Computed values

reaction RhCp(CO)2* + O* → Rh(CO)2* + cyclo[CH(O)CHCHCHCH]* on Rh(100); harmonic transition-state theory on rev-vdW-DF2 (remark: this method missed its lab check on barriers; an adsorbate's ring lies on the surface, and has nearly left its metal; the path's real top is probably higher; only an estimate, as no saddle converged); log10 of the site-normalized forward rate constant in s⁻¹ at unit coverages, 200 °C: 0.2; log10 of the site-normalized forward rate constant in s⁻¹ at unit coverages, 300 °C: 2.3; log10 of the site-normalized forward rate constant in s⁻¹ at unit coverages, 400 °C: 3.8
α-cristobalite SiO2(101) with 4.9 single silanols per nm², band of the C-C stretch of CH3 bonded to C (mixed with the C-C stretch of CH2 bonded to C and Si; one mode per cell) at the reacting site after the step O-H* + Si(nPr)Cl3 → O-Si(nPr)Cl2* + HCl, 1.6 nm² cell; DFT-PBEsol (remark: the product may have lower forms); bond length averaged over the stretching bonds: 1.521 angstrom
reaction Ru(CH3)Cp(CO)2* → Ru(CH3)(CO)2* + (Cp)* on Ru(0001) precovered with 6.3 CH3 per nm², in-plane cell area 1.59 nm²; harmonic transition-state theory on RPBE//rev-vdW-DF2 (remark: the layer rearranges into a higher form than its reference, and a lower one may exist; the search may have missed a lower arrangement of the layer; a lower path may have been missed; only an estimate, as no saddle converged; may be too fast, as any rise to the separated fragments isn't counted); common logarithm of the reaction probability per surface collision from the gas phase at 300 °C, layer blocking not included: -37.2
bare (-111) surface of monoclinic HfO2, S atom (bonded to 2 C, and to Hf of the surface) of intact adsorbed thiophene, at a coverage of 0.76/nm²; r2SCAN ΔSCF on r2SCAN+rVV10 geometries (remark: its lab check passed, but had no case like this); S 2p3/2 binding energy (referenced to the vacuum level of the adsorbate-free surface, calibrated to one measured line): 169.71 eV